Computed values

[HSE06 on r2SCAN geometries] InGaZnO4 in the amorphous phase, O atom (bonded to 1 In, 1 Ga and 1 Zn; 3.30 Å from the defect) at an O vacancy holding two H (charge +2; as one H on metal and a hydroxyl; the missing O was bonded to 2 In and 1 Ga; nearest metals Ga at 1.8 Å, In at 2.1 Å, In at 3.0 Å, Ga at 3.7 Å and Ga at 3.7 Å) (remark: such values missed their lab check; a learned potential made the glass): ¹⁷O QCC (C_Q) = 5.12 MHz
[r2SCAN + T-matrix and Boltzmann transport] zincblende aluminium arsenide, nitrogen at the arsenic position (N_As), neutral, defect concentration 1 × 10²⁰ cm⁻³ (remark: this method missed its lab check): phonon thermal conductivity at 200 K = 67.2 W/(m·K), phonon thermal conductivity at 400 K = 37.6 W/(m·K), phonon thermal conductivity at 600 K = 26.4 W/(m·K)
[r²SCAN] amorphous In-Ga-Zn oxide (In:Ga:Zn = 1:1:2), O atom (bonded to 2 In and 1 Ga; 3.25 Å from the defect) at an O vacancy holding one H (charge +1; as H on metal; the missing O was bonded to 1 In, 1 Ga and 2 Zn; nearest metals In at 2.0 Å, Zn at 2.3 Å, Zn at 2.4 Å, Ga at 2.7 Å and Zn at 3.5 Å) (remark: such values missed their lab check; a learned potential made the glass; includes a lasting rearrangement of the glass): ¹⁷O QCC (C_Q) = -3.93 MHz, electric-field-gradient (EFG) asymmetry η = 0.80
[GGA-PBEsol] non-polar orthorhombic (Pbcn) Hf0.5Zr0.5O2 with C on 6.25% of the cation sites, stress-free, one quasi-random Hf15Zr15C2O64 cell (remark: not checked against measurements): calculated bandgap energy (counting any defect levels) = 4.0 eV
[r2SCAN+rVV10] free-standing Hf0.5Zr0.5O2 slab (parent phase: tetragonal P42/nmc, orientation: (100), cation layers: 10), indices in the a, b, c = 3.6, 3.6, 5.2 Å setting, Hf/Zr alternating plane by plane, adsorbate-free (remark: not checked against measurements; it may have no barrier to the lower form; only metastable): mean metal–ligand bond distance ⟨d⟩ in metal layer 1 numbered from the surface and averaged over the two faces = 2.117 Å, mean metal–ligand bond distance ⟨d⟩ in metal layer 2 numbered from the surface and averaged over the two faces = 2.134 Å, mean metal–ligand bond distance ⟨d⟩ in metal layer 3 numbered from the surface and averaged over the two faces = 2.172 Å, mean metal–ligand bond distance ⟨d⟩ in metal layer 4 numbered from the surface and averaged over the two faces = 2.156 Å, mean metal–ligand bond distance ⟨d⟩ in metal layer 5 numbered from the surface and averaged over the two faces = 2.163 Å
[HSE06 on r2SCAN geometries] Ga2O3 in the amorphous phase, Ga atom (bonded to 4 O; to 5 O without the defect; 3.52 Å from the defect) at an O vacancy holding one H (charge -1; as H on metal; the missing O was bonded to 3 Ga; nearest metals Ga at 1.5 Å, Ga at 1.7 Å, Ga at 2.2 Å, Ga at 2.9 Å and Ga at 3.4 Å) (remark: such values missed their lab check; a learned potential made the glass; metals trap two of the electrons, and in HSE06 such forms are almost never as stable as charge +1; includes a lasting rearrangement of the glass): ⁷¹Ga QCC (C_Q) = 18.3 MHz
[rev-vdW-DF2] the reaction cyclo[CCHCH(O)CHCHCH]* → CHCCHCHCHCHO* on Ru(0001) (remark: not checked against measurements): reaction energy with each species adsorbed separately = -0.62 eV
[transition-state theory on rev-vdW-DF2//r2SCAN+rVV10] clean Mo(110) surface, tetrakis(dimethylamido)hafnium adsorbed on a full inhibitor layer of butylphosphonic acid (bound by BuPO3H2 → PC4H10O3* + ½ H2; 5.9 per nm²), less one molecule per cell,, 1.54 nm² slab cell, gas phase at 10 Pa (remark: not checked against measurements; the reference layer relaxed to a lower form; with estimated vibrations): log10 of the equilibrium site occupancy (fraction of sites) by the intact molecule at 250 °C, neglecting reactions = -11.4
[RPBE//rev-vdW-DF2] reaction Al(CH3)3* → Al(CH3)2* + CH3* on Al/Ni-terminated NiAl(110) precovered with 2.4 acac per nm², 1.64 nm² cell, acac: acetylacetonate (remark: the clean surface's cell may differ in width): transition-state energy relative to that on the clean surface, both referenced to the gas phase = 1.24 eV
[r2SCAN + transition-state theory with r2SCAN vibrations] Cu3Al intermetallic (space group Pmmn), 0.2 atomic percent excess aluminum, in the setting with a shorter than b (remark: this method missed its lab check on diffusion in compounds; leaves out a mechanism that could be faster; a lower path may exist): local Arrhenius slope at 300 °C, as an activation energy, of the net-transport (not tracer) diffusivity of Al in the a direction = 1.78 eV, log10 D_Al (cm²/s) at 100 °C, ∥ a, net transport, not tracer = -28.2, log10 D_Al (cm²/s) at 300 °C, ∥ a, net transport, not tracer = -19.9, log10 D_Al (cm²/s) at 400 °C, ∥ a, net transport, not tracer = -17.6, pre-exponential factor of the net-transport (not tracer) diffusion coefficient of Al along a = 5e-05 cm²/s, activation volume of the non-tracer, net-transport diffusivity of Al in the [100] direction = 0.82 atomic volumes
[transition-state theory on RPBE//r2SCAN+rVV10] F/Si(100)-(2×1) with F-Si-Si-F dimers, etch step (*Si)2(*SiF)Si• + HCl(g) → (*Si)2(*SiF)SiCl + H(g) (the dangling bond taking Cl from HCl), 1.18 nm² surface cell (remark: r2SCAN+rVV10 missed its lab check on barriers; semilocal DFT tends to lower or remove radicals' barriers): log10 of the elementary-step rate per free surface site in s⁻¹ from the gas at p = 1 Torr and T = 25 °C = -10.0, log10 of the elementary-step rate per free surface site in s⁻¹ from the gas at p = 1 Torr and T = 250 °C = -3.9, log10 of the elementary-step rate per free surface site in s⁻¹ from the gas at p = 1 Torr and T = 600 °C = -0.5
[DD-r2SCAN] bixbyite yttrium sesquioxide, vacancy-silicon pair (V_O–Si_Y), charge-state-specific ground-state geometry (remark: not checked against measurements): relaxation volume of the defect with charge +1, electron chemical potential at the VBM = -9.2 Å³, V_rel (q = +1, E_F = CBM) = -4.6 Å³, lowest (most negative or least positive) strain derivative of the formation energy among defect orientations, (001) biaxial tension, charge state +1, Fermi level at the valence band maximum = 43 meV/%, maximum dE_f/dε over defect orientations for biaxial tensile strain in the (001) plane, q = +1, E_F at the VBM = 114 meV/%, strain derivative of the defect formation energy for uniaxial stress along [110] (tensile strain positive), charge state +1, E_F at the VBM, minimum over defect orientations = 4 meV/%, formation energy change per unit tensile strain under [110] uniaxial stress, highest value over orientations, q = +1, E_F at the valence band maximum = 66 meV/%
[r²SCAN] monoclinic HfO2 (space group P21/c), Pd on Hf's site, charge -2: Hf Bader charge (one atom, 3.1 Å from the defect center) = 2.63 e, O Bader charge (one atom, 3.2 Å from the defect center) = -1.30 e, mean Bader charge per atom for 2 Hf atoms lying 3.5 Å from the defect center = 2.63 e, mean Bader charge per atom for 2 Hf atoms lying 3.6 Å from the defect center = 2.65 e, Hf Bader charge (one atom, 4.0 Å from the defect center) = 2.62 e, Hf Bader charge (one atom, 4.1 Å from the defect center) = 2.65 e
[B3LYP-D4/C-PCM with no outer waters] aqueous [Ru(NH3)(H2O)5]³⁺, octahedral, doublet: highest vibrational wavenumber in the harmonic approximation = 3789 cm⁻¹
[HSE06 (partly with r2SCAN force constants) + T-matrix and Boltzmann transport] 3C-carborundum (space group F-43m), tin at the silicon position (Sn_Si), neutral, defect concentration 1 × 10²⁰ cm⁻³ (remark: the same calculation in r2SCAN missed its lab check; from a small supercell, whose images affect the defect strongly): average phonon-defect scattering rate at 2 THz due to the mass difference only = 0.89 ns⁻¹, average phonon-defect scattering rate at 3 THz due to the mass difference only = 7.1 ns⁻¹, average phonon-defect scattering rate at 4 THz due to the mass difference only = 52 ns⁻¹, average phonon-defect scattering rate at 6 THz due to the mass difference only = 320 ns⁻¹, average phonon-defect scattering rate at 8 THz due to the mass difference only = 82 ns⁻¹, average phonon-defect scattering rate at 12 THz due to the mass difference only = 59 ns⁻¹
[transition-state theory on r2SCAN+rVV10] hydroxylated monoclinic ZrO2(-111), with 4.5 bridging OH per nm², tetrakis(dimethylamido)hafnium adsorbed on a full inhibitor layer of butanethiol (bound by BuSH + OH* → C4H9S* + H2O; 3.0 per nm²), less one molecule per cell,, 1.33 nm² cell (remark: not checked against measurements; with estimated vibrations): activation energy of non-dissociative desorption at 250 °C (Arrhenius) = 1.42 eV, log10 of the attempt frequency for molecular desorption in s⁻¹ at 250 °C = 25.1, 150 °C rate constant for desorption as the intact molecule, as log10(k/s⁻¹) = 8.2, 250 °C rate constant for desorption as the intact molecule, as log10(k/s⁻¹) = 11.4
[DFT-LDA] layered hexagonal Al0.75Sc0.25N doped with 16.7 cat% Ga, held flat, on a wurtzite-phase (0001) template at 0% epitaxial strain, single quasirandom Al28Sc12Ga8N48 supercell (remark: not checked against measurements): energy relative to the wz film = 295.2 meV per formula unit
[RPBE//rev-vdW-DF2] surface reaction CH3CHCH* → CH3CCH* + H* on the Ni-terminated δ-Ni2Si(100) surface (axes b < a < c): energy barrier for the surface reaction from the adsorbed initial state = 1.20 eV
[LAK on r2SCAN geometries] S-substituted InP (F-43m, 3.7% S occupancy on the P site, 7.3×10²⁰ cm⁻³), non-SOC calculation, ordered array of charge-neutral dopants, undoped r2SCAN+rVV10 cell parameters (remark: not checked against measurements; the sampled k-points may miss some valleys): Fermi energy measured from the bottom of the conduction band in the dopant-free host with as many added electrons and a uniform neutralizing background = 0.838 eV
[HSE06-D3(BJ)//r2SCAN+rVV10] a-Si3N4 surface bearing 4.3 NH2 groups and 4.3 NH groups per nm², CF3COOH adsorbed, 1.16 nm² supercell (remark: not checked against measurements; one patch of a glass that a learned potential made; the slab has a lower form): molecular ΔE_ads (negative for binding) = -0.92 eV
[r2SCAN with semicore states] amorphous Ga-Zn oxide (Ga:Zn = 1:5), Zn atom (bonded to 4 O at 1.91 to 2.05 Å) (the higher in coupling of 2 such), defect-free, quenched sample 2 (remark: such values missed their lab check; a learned potential made the glass): ⁶⁷Zn quadrupole coupling constant (C_Q) = 16.9 MHz
[RPBE] Os2Al3 intermetallic (space group I4/mmm) (remark: not checked against measurements): squared Drude plasma frequency (ħω_p)² along a = 23.8 eV², squared Drude plasma frequency (ħω_p)² along c = 5.69 eV²
[rev-vdW-DF2] Ta(CH3)(a) → Ta(CH2)(a) + H(a) on the Al-terminated (110) face of Al3Ta (remark: the barrier may be too low, as DFT didn't follow the whole path): TS C···H distance (bond cleavage) = 1.57 Å, ν_imag of the transition state (magnitude, slab frozen) = 1073 cm⁻¹, transition-state net Bader charge of the adsorbate = -1.00 e, ΔE_ZPE‡ for the forward reaction = -0.12 eV
[ωB97M-V/SMD//B3LYP-D4 with no outer waters] IrCl5(H2O)²⁻ (aq), octahedral, spin multiplicity 1: highest occupied molecular orbital (HOMO) energy = -8.151 eV, E(LUMO) (may correspond to a diffuse state) = 0.800 eV, solvation energy from a continuum solvent model = -731.0 kJ/mol, μ (center-of-mass origin) = 8.31 D
[r2SCAN with spin–orbit coupling] hafnium(III) iodide (space group P63/mcm), relaxed using the r2SCAN functional (remark: without dispersion, so weakly bound layers or chains may lie too far apart): mean Fermi velocity v_F = 6.46 ×10⁵ m/s
[r2SCAN + T-matrix and Boltzmann transport] B1 magnesium monoxide, cobalt at the magnesium position (Co_Mg), q = +1, no scattering by free electrons or holes (remark: this method missed its lab check on dopants that give free carriers; the defect's scattering is probably a little low): phononic thermal conductivity at 300 K with 1 × 10¹⁷ defects per cubic centimeter = 53.8 W/(m·K), k_L (300 K, defect conc. 1e18 cm⁻³) = 53.7 W/(m·K), κ_lat(300 K) at a defect concentration of 1×10¹⁹ cm⁻³ = 52.9 W/(m·K), k_ph (300 K, defect conc. 1e20 cm⁻³) = 47.1 W/(m·K), phonon heat conductivity for 1 × 10²¹ defects per cubic centimeter at 300 K = 29.4 W/(m·K)
[r2SCAN-D4//ωB97X-D3(BJ)] gaseous Co(C2H4), name: (ethylene)cobalt (remark: not checked against measurements; a ground state's spin is unsure): first adiabatic ionization energy = 6.41 eV, electron affinity (vertical) = 0.47 eV, EA_adiab = 0.51 eV, anion vertical electron detachment energy (VEDE) = 0.51 eV
[HSE06 on r2SCAN geometries] amorphous In-Ga-Zn oxide (In:Ga:Zn = 4:2:3), O atom (bonded to 2 In and 1 Zn at 1.93 to 2.07 Å), defect-free, quenched sample 5 (remark: such values missed their lab check; a learned potential made the glass; the sign means little, as η is near 1): ¹⁷O QCC (C_Q) = 3.74 MHz
[B3LYP-D4/C-PCM with no outer waters] molecule of C2H4N4 in an aqueous environment, singlet, protonated at ring N; ligand, in any protonation state: 3-amino-1,2,4-triazole: bond length r(N-H) at the H bearing the most positive charge = 1.018 Å, ZPVE = 200.9 kJ/mol
[LAK on r2SCAN geometries] amorphous phase of In-Ga-Zn-O with 2:1:2 cation stoichiometry, Zn atom (bonded to 4 O; 3.52 Å from the defect) at an O vacancy (charge +2; the missing O was bonded to 2 In, 1 Ga and 1 Zn; nearest metals Zn at 1.9 Å, Ga at 2.0 Å, In at 2.4 Å, In at 2.6 Å and Ga at 3.3 Å) (remark: such values missed their lab check; a learned potential made the glass): ⁶⁷Zn quadrupole coupling constant (C_Q) = 33.9 MHz
[ωB97X-D3(BJ)] gaseous SbH2(SH)⁺, doublet, cation of: dihydrido(sulfanyl)antimony: zero-point vibrational energy = 0.630 eV, smallest harmonic wavenumber = 303 cm⁻¹, highest normal-mode frequency (harmonic) = 2718 cm⁻¹
[HSE06 on r2SCAN+rVV10 geometries] Hf0.5Zr0.5O2 in the antipolar Pbca structure with a cation-site C doping level of 3.12%, fully relaxed, single Zr16Hf15CO64 SQS (remark: not checked against measurements): ΔE_HOMO relative to the polar Pca2_1 phase, aligned at the anions = 0.02 eV, conduction-band offset relative to the polar Pca21 phase (anion-aligned) = -0.10 eV